{"compound": "Ba2SeTe", "space_group": "Pmmn", "system": "(010) surface plane, 13.5-Å-thick slab", "method": "GGA-PBEsol", "surface energy per unit area [J m-2]": 0.29}